First-principles data

Q: What does PBE0-1/3 give for ScSrBaSbO6 [Cm] (remark: doubtful: the cell and its end members may not have kept one structure)?
A: The mixing enthalpy with respect to C2/m Sr2ScSbO6 and C2/m Ba2ScSbO6 is 10.99 meV per atom.